Computed values

Within r2SCAN meta-GGA, SrIrZn₃ (P4/nmm) is found to have a bulk modulus K of 68 GPa.
Within r2SCAN meta-GGA, Ti₂VPt (P4₂/mmc) is found to have a bulk modulus K of 163 GPa.
Within r2SCAN meta-GGA, Sc₅HfN₄ (C2/m) is found to have a bulk modulus K of 152 GPa.
Within r2SCAN meta-GGA, MgAu2Al2 (Pmmn) is found to have a bulk modulus K of 104 GPa.
Ba2LaAlS5 (Cmc21) was studied in r2SCAN+rVV10, where its bulk modulus K equals 44 GPa.
Within r2SCAN meta-GGA, NbPdAuZn (P4mm) is found to have a bulk modulus K of 171 GPa.
Nd(HF)(BF₄)₂F (P2₁/m) was studied in r2SCAN meta-GGA, where its bulk modulus K equals 44 GPa.
Within r2SCAN+rVV10, C₁₁H₁₃N₃O₉Zn (P1̄) is found to have a bulk modulus K of 22 GPa.